Simulation summary

compound & space group & case & functional & result \\
\hline
γ-InSe & - & two-dimensional structure, number of layers: 1 & r2SCAN+D3(BJ) & harmonic average of the effective mass of holes over crystal directions 4.079 m_e \\
Cd2HgSeTe2 & P3m1 & (11-20) surface, 4.5 Å film & PET-MAD-S 1.6 (machine-learned potential) & E_surf 0.21 J m⁻² \\